First-principles data

r2SCAN+D3(BJ) run on ordered Cd0.375Hg0.625O (P1, no. 1), under 6 GPa pressure finished: lattice parameter a = 5.970 Å, lattice constant b = 5.999 Å, unit-cell edge length c = 6.658 Å, crystallographic density Dx = 11.05 g/cm^3, average nearest-neighbor distance ⟨dNN⟩ = 2.124 Å, minimum distance from Cd to its nearest neighbors = 2.261 Å
r2SCAN meta-GGA run on TaRh5 (Cmmm, no. 65) finished: lattice parameter a = 3.849 Å, lattice constant b = 11.50 Å, unit-cell edge length c = 3.862 Å, crystallographic density Dx = 13.51 g/cm^3, average nearest-neighbor distance ⟨dNN⟩ = 2.688 Å, minimum distance from Rh to its nearest neighbors = 2.683 Å
r2SCAN meta-GGA run on Pd6SbTe2 (I4mm, no. 107), under 10 GPa pressure finished: lattice parameter a = 3.994 Å, unit-cell edge length c = 20.01 Å, crystallographic density Dx = 10.57 g/cm^3, average nearest-neighbor distance ⟨dNN⟩ = 2.655 Å, minimum distance from Pd to its nearest neighbors = 2.510 Å, distance from Pd to its farthest first-shell neighbor = 2.827 Å
r2SCAN+D3(BJ) run on Te3As4 (R-3m, no. 166), biaxially strained by -1.2% in the (0001) plane finished: lattice parameter a = 3.938 Å, unit-cell edge length c = 39.73 Å, crystallographic density Dx = 6.371 g/cm^3, average nearest-neighbor distance ⟨dNN⟩ = 2.758 Å, minimum distance from As to its nearest neighbors = 2.588 Å, distance from As to its farthest first-shell neighbor = 2.954 Å
HSE06+D3 run on ordered Ga0.875Al0.125Te0.375Se0.625 (P3m1, no. 156), under 4 GPa pressure finished: lattice parameter a = 3.793 Å, unit-cell edge length c = 31.10 Å, crystallographic density Dx = 5.539 g/cm^3, average nearest-neighbor distance ⟨dNN⟩ = 2.456 Å, minimum distance from Se to its nearest neighbors = 2.439 Å, distance from Se to its farthest first-shell neighbor = 2.461 Å
DFT (PBEsol) run on ordered SnS0.2Se0.8 (C2/m, no. 12), under 1.5 GPa pressure finished: lattice parameter a = 13.73 Å, lattice constant b = 4.148 Å, unit-cell edge length c = 10.13 Å, crystallographic density Dx = 6.221 g/cm^3, average nearest-neighbor distance ⟨dNN⟩ = 2.904 Å, minimum distance from S to its nearest neighbors = 2.869 Å
r2SCAN meta-GGA run on Ga5N2P3 (R3m) finished: lattice parameter a = 3.602 Å, unit-cell edge length c = 44.20 Å, crystallographic density Dx = 4.711 g/cm^3, average nearest-neighbor distance ⟨dNN⟩ = 2.130 Å
HSE06+D3 run on CCl3F (Pnma, no. 62), under 6 GPa pressure finished: lattice parameter a = 7.481 Å, lattice constant b = 8.304 Å, unit-cell edge length c = 5.624 Å, crystallographic density Dx = 2.611 g/cm^3, average nearest-neighbor distance ⟨dNN⟩ = 1.579 Å, average distance from the Cl site to its first coordination shell = 1.731 Å
r2SCAN+D3(BJ) run on V2Pt3S4Se6 (P3m1, no. 156), biaxially strained by -0.75% in the (0001) plane finished: lattice parameter a = 3.556 Å, unit-cell edge length c = 27.39 Å, crystallographic density Dx = 7.136 g/cm^3, average nearest-neighbor distance ⟨dNN⟩ = 2.450 Å, minimum distance from Pt to its nearest neighbors = 2.398 Å, distance from Pt to its farthest first-shell neighbor = 2.487 Å
DFT (PBEsol) run on Ti6Co5Ir (Immm, no. 71), -1% [010] uniaxial strain finished: lattice parameter a = 4.222 Å, lattice constant b = 5.876 Å, unit-cell edge length c = 12.65 Å, crystallographic density Dx = 8.193 g/cm^3, average nearest-neighbor distance ⟨dNN⟩ = 2.546 Å, minimum distance from Ir to its nearest neighbors = 2.598 Å
r2SCAN meta-GGA run on Sr2ZrNbO6 (Fm-3m, no. 225) finished: lattice parameter a = 8.183 Å, crystallographic density Dx = 5.520 g/cm^3, average nearest-neighbor distance ⟨dNN⟩ = 2.193 Å
r2SCAN meta-GGA run on HfNbCrN3 (C2) finished: lattice parameter a = 5.385 Å, lattice constant b = 9.333 Å, unit-cell edge length c = 3.084 Å, crystallographic density Dx = 9.549 g/cm^3, average nearest-neighbor distance ⟨dNN⟩ = 2.146 Å
DFT (PBEsol) run on hexagonal K3Bi (P63/mmc, no. 194), under 4 GPa pressure finished: lattice parameter a = 5.720 Å, unit-cell edge length c = 10.03 Å, crystallographic density Dx = 3.813 g/cm^3, average nearest-neighbor distance ⟨dNN⟩ = 3.306 Å, minimum distance from Bi to its nearest neighbors = 3.302 Å, distance from Bi to its farthest first-shell neighbor = 3.694 Å; vs measured: K3Bi (Na3As type, P63/mmc) at ambient pressure: a = 6.18, c = 10.93 Å; K3Bi (hexagonal, P63/mmc) at ambient pressure: density 2.98 g/cm³ (calculated (X-ray) density)
r2SCAN meta-GGA run on Mn2TiS4 (Cm, no. 8), biaxially strained by -1.6% in the (001) plane finished: lattice parameter a = 12.96 Å, lattice constant b = 3.482 Å, unit-cell edge length c = 6.293 Å, crystallographic density Dx = 3.727 g/cm^3, average nearest-neighbor distance ⟨dNN⟩ = 2.448 Å, minimum distance from S to its nearest neighbors = 2.390 Å
HSE06+D3 run on ordered Hf0.5Zr0.5Se1.75Te0.25 (Pm, no. 6), -1.5% [100] uniaxial strain finished: lattice parameter a = 6.442 Å, lattice constant b = 3.802 Å, unit-cell edge length c = 12.85 Å, crystallographic density Dx = 6.437 g/cm^3, average nearest-neighbor distance ⟨dNN⟩ = 2.671 Å, minimum distance from Hf to its nearest neighbors = 2.639 Å
r2SCAN+rVV10 run on PbSnS2 (Amm2), -1% biaxial strain in the (001) plane finished: lattice parameter a = 4.105 Å, lattice constant b = 4.060 Å, unit-cell edge length c = 11.71 Å, crystallographic density Dx = 6.637 g/cm^3, average nearest-neighbor distance ⟨dNN⟩ = 2.645 Å, minimum distance from S to its nearest neighbors = 2.526 Å; vs measured: unstrained PbSnS2 (teallite, Pnma): density 6.48 g/cm³ (from X-ray cell)
r2SCAN meta-GGA run on Y3PdNiCuSi3 (P-6, no. 174), biaxially strained by +2.4% in the (0001) plane finished: lattice parameter a = 7.103 Å, unit-cell edge length c = 3.735 Å, crystallographic density Dx = 5.897 g/cm^3, average nearest-neighbor distance ⟨dNN⟩ = 2.672 Å, minimum distance from Pd to its nearest neighbors = 2.827 Å, distance from Pd to its farthest first-shell neighbor = 2.867 Å
DFT (PBEsol) run on Ru3PtNi2 (P3m1, no. 156) finished: lattice parameter a = 2.670 Å, unit-cell edge length c = 12.48 Å, crystallographic density Dx = 13.27 g/cm^3, average nearest-neighbor distance ⟨dNN⟩ = 2.535 Å
r2SCAN meta-GGA run on WCo4NiSi9 (R3m, no. 160), -1.2% [1-100] uniaxial strain finished: lattice parameter a = 3.756 Å, unit-cell edge length c = 47.03 Å, crystallographic density Dx = 6.286 g/cm^3, average nearest-neighbor distance ⟨dNN⟩ = 2.280 Å, minimum distance from Ni to its nearest neighbors = 2.319 Å, distance from Ni to its farthest first-shell neighbor = 2.467 Å
r2SCAN meta-GGA run on BiTe (Fm-3m, no. 225) finished: lattice parameter a = 6.471 Å, crystallographic density Dx = 8.252 g/cm^3, average nearest-neighbor distance ⟨dNN⟩ = 3.235 Å, minimum distance from Bi to any other atom = 3.235 Å; vs measured: a = 6.47 Å (halite, 298 K); BiTe (tsumoite, P-3m1): density 8.23 g/cm³ (calculated from X-ray cell)
r2SCAN meta-GGA run on Cr2GaN (P63/mmc, no. 194) finished: lattice parameter a = 2.914 Å, unit-cell edge length c = 12.74 Å, crystallographic density Dx = 6.657 g/cm^3, average nearest-neighbor distance ⟨dNN⟩ = 2.182 Å, minimum distance from Ga to any other atom = 2.661 Å; vs measured: a = 2.87, c = 12.77 Å (MAX phase), density 6.82 g/cm³ (theoretical density from lattice parameters)
DFT (PBEsol) run on Ta4Cr3C7 (R3, no. 146), up-up-down magnetic order finished: lattice parameter a = 8.087 Å, unit-cell edge length c = 7.463 Å, crystallographic density Dx = 11.39 g/cm^3, average nearest-neighbor distance ⟨dNN⟩ = 2.069 Å
HSE06+D3 run on dry ice (CO2), under 4 GPa pressure finished: lattice parameter a = 5.229 Å, crystallographic density Dx = 2.045 g/cm^3, average nearest-neighbor distance ⟨dNN⟩ = 1.159 Å, minimum distance from O to its nearest neighbors = 1.159 Å, distance from O to its farthest first-shell neighbor = 1.159 Å, ΔV/V0 = -21.29 %; vs measured: CO2 (cubic, molecular centres on fcc lattice, Pa-3): a = 5.56 Å; CO2 (solid, Pa-3) at ambient pressure: density 1.565 g/cm³ (193 K)
HSE06 hybrid DFT run on BaCaCdAs2 (Cmc21, no. 36) finished: lattice parameter a = 4.462 Å, lattice constant b = 17.83 Å, unit-cell edge length c = 7.176 Å, crystallographic density Dx = 5.116 g/cm^3, average nearest-neighbor distance ⟨dNN⟩ = 2.891 Å
DFT (PBEsol) run on Mn5Co6Si (Immm, no. 71) finished: lattice parameter a = 3.952 Å, lattice constant b = 5.603 Å, unit-cell edge length c = 11.88 Å, crystallographic density Dx = 8.288 g/cm^3, average nearest-neighbor distance ⟨dNN⟩ = 2.415 Å, minimum distance from Si to its nearest neighbors = 2.411 Å
HSE06 hybrid DFT run on orthorhombic BeSiN2, biaxially strained by +1.5% in the (001) plane finished: lattice parameter a = 5.036 Å, lattice constant b = 5.814 Å, unit-cell edge length c = 4.638 Å, crystallographic density Dx = 3.185 g/cm^3, average nearest-neighbor distance ⟨dNN⟩ = 1.751 Å, minimum distance from Si to its nearest neighbors = 1.745 Å; vs measured: BeSiN2 (Pna21): a = 2.869, c = 4.668 Å (mean value; basic cell, superstructure ignored, on the paper's own axes); unstrained BeSiN2 (Pna21): density 3.24 g/cm³ (298 K, X-ray)
HSE06+D3 run on C10H8N2S2 (P21/c), at 1.5 GPa finished: lattice parameter a = 8.077 Å, lattice constant b = 6.347 Å, unit-cell edge length c = 9.220 Å, crystallographic density Dx = 1.681 g/cm^3, average nearest-neighbor distance ⟨dNN⟩ = 1.235 Å, minimum distance from S to its nearest neighbors = 1.716 Å
DFT (PBEsol) run on CrNb2CN2 (I4/mmm, no. 139) finished: lattice parameter a = 3.042 Å, unit-cell edge length c = 13.19 Å, crystallographic density Dx = 7.559 g/cm^3, average nearest-neighbor distance ⟨dNN⟩ = 2.080 Å
r2SCAN meta-GGA run on MoCo2Ti (I4/mmm), at 5 GPa finished: lattice parameter a = 3.770 Å, unit-cell edge length c = 7.006 Å, crystallographic density Dx = 8.728 g/cm^3, average nearest-neighbor distance ⟨dNN⟩ = 2.573 Å, minimum distance from Co to its nearest neighbors = 2.573 Å, distance from Co to its farthest first-shell neighbor = 2.666 Å
r2SCAN meta-GGA run on CuAu5 (C2/m, no. 12) finished: lattice parameter a = 9.710 Å, lattice constant b = 2.934 Å, unit-cell edge length c = 7.610 Å, crystallographic density Dx = 17.42 g/cm^3, average nearest-neighbor distance ⟨dNN⟩ = 2.734 Å, lattice angle β of the conventional cell = 112.8 degrees
r2SCAN meta-GGA run on In3Al2N4As (Imm2, no. 44) finished: lattice parameter a = 3.425 Å, lattice constant b = 3.580 Å, unit-cell edge length c = 25.14 Å, crystallographic density Dx = 5.704 g/cm^3, average nearest-neighbor distance ⟨dNN⟩ = 2.077 Å, minimum distance from In to its nearest neighbors = 2.156 Å
HSE06+D3 run on He (Fm-3m, no. 225), under 4 GPa pressure (remark: doubtful: two programs disagree under rVV10) finished: lattice parameter a = 3.232 Å, average nearest-neighbor distance ⟨dNN⟩ = 2.285 Å, average nearest-neighbor distance at the 12-coordinate He site = 2.285 Å